## PdPb₂ (I4/mcm), at 2 GPa
GGA-PBEsol results
dilatation ΔV/V: -2.305 %

## tetragonal Ruddlesden-Popper Sr₃Hf₂O₇, at 7.5 GPa
GGA-PBE results
dilatation ΔV/V: -4.826 %